Computed values

Mg₂Cd₂ZnHgTe₆ [C2, no. 5], +1% (100) biaxial strain, out-of-plane dimension fixed; PBE+D3(BJ); mean electron effective mass 0.07 m_e